DFT-PBEsol run on MgScPt in Pnma, neutral Pt vacancy, 24-atom cell, from the pure elements finished: defect formation energy = 2.89 eV
hybrid DFT (HSE06) run on trigonal Hf3Zr3C2N4 in P3m1, #156, neutral vacancy on the Zr sublattice (VZr) (site 3 of 3), 36-atom simulation cell, with respect to the elemental phases (remark: doubtful: it includes the strain energy of another functional's geometry) finished: defect formation energy = 5.14 eV
DFT (r2SCAN) run on NbPt6In in P4/mmm, neutral C interstitial, 32-atom cell, from the pure elements finished: defect formation energy = 4.20 eV
PET-OMAD-S (machine-learned potential) run on MgCd3S2Se2 in Amm2, neutral S vacancy (next to 4 Cd), 32-atom cell, from the pure elements finished: defect formation energy = 2.55 eV